Computed values

| Formula | Symmetry | System | Method | Result |
|---|---|---|---|---|
| Sr2AuBiO6 | C2/m | lead on the strontium site, 1 out of 10 | optB88-vdW | theoretical max. energy gap near EF 1.194 eV; theoretical E_gap (HOMO-LUMO) 1.194 eV |
| perovskite Ti3AlC | - | germanium on the titanium site, 1 out of 24 | PBEsol | average DOS within approximately ±0.4 eV of the Fermi level 0.683 states/eV per atom |
| MgTe2 | Pnnm | (010) surface, 17.6 Å film | HISS+SOC | ionization potential (IP) 5.38 eV |
| Sc3AuO6 | P-1 | neutral missing oxygen atom (next to 4 Sc), 30-site supercell, all Δμ = 0 relative to the elemental phases | PBEsol | ΔEf 2.98 eV |